BeCdTe4Zn2 (P-42m)
functional: r²SCAN+SOC
energy of formation: -0.50 eV per atom

GePdTe4 (P2/m)
functional: r²SCAN
remark: doubtful: it includes the strain energy of another functional's geometry
energy of formation: -0.12 eV per atom

WPt2Cu (P4/mmm)
functional: LDA
energy of formation: -0.28 eV per atom

InLaNa2Te4 (P2/m)
functional: r²SCAN
energy of formation: -1.14 eV per atom

Si4GeSn3 (Amm2)
functional: GGA-PBEsol
energy of formation: 0.13 eV per atom

BeCu2GeSe4 (I-42m)
functional: WC
remark: doubtful: it includes the strain energy of another functional's geometry
energy of formation: -0.35 eV per atom

GeZn5 (C2/m)
functional: GGA-PBEsol
energy of formation: 0.08 eV per atom

I6RbSr2Tl (R3)
functional: optB88-vdW
energy of formation: -1.80 eV per atom

GeMgSe4Zn (I-4)
functional: r²SCAN
energy of formation: -0.77 eV per atom

CuO4Sr2Zn (Amm2)
functional: PBEsol+D3(BJ)
remark: doubtful: it includes the strain energy of another functional's geometry
energy of formation: -1.97 eV per atom

CsF6HgNa (P3m1)
functional: r²SCAN+rVV10
remark: doubtful: it includes the strain energy of another functional's geometry
energy of formation: -1.88 eV per atom

Al3Cu2Y (P6/mmm)
functional: HSE
energy of formation: -0.48 eV per atom

Cd2K2S4Sr (C2/m)
functional: r²SCAN
energy of formation: -1.39 eV per atom

Al2As2Ga2PSb (P1)
functional: GGA-PBEsol
energy of formation: -0.31 eV per atom

GeHfV (P4/nmm)
functional: r²SCAN
energy of formation: -0.69 eV per atom

As2SSc3 (P-3m1)
functional: TM
energy of formation: -1.65 eV per atom